With r2SCAN, we obtain for FeSi-type RuGe a volume of 14 Å³/atom.
Calculations on Lu substituting for Ra (Lu_Ra) in Ra2SrPtO6 (Fm-3m) (1 in every 8 substituted) with optB86b-vdW yield a density of states within about 0.4 eV of the Fermi level of 0.623 states/eV per atom.
With HSE06, we obtain for a neutral vacancy on the Se sublattice (V_Se) (site 1 of 2) in Tl2Cu2SnSe4 (Fmm2) (36 atoms/cell) a calculated widest gap near the Fermi level of 0.948 eV and a calculated gap between filled and empty levels of 0.948 eV.
Calculations on F substituting for N (F_N) in CuBC4N4 (copper(I) tetracyanoborate) (P-43m) (1 in every 16 substituted) with HSE06 (remark: doubtful) yield a calculated widest gap near the Fermi level of 2.943 eV.